First-principles data

At the DFT-LDA level, SiO₂ in P6₂22 shows a relative energy E_rel (reference: C2/c structure) of 12.86 meV atom⁻¹.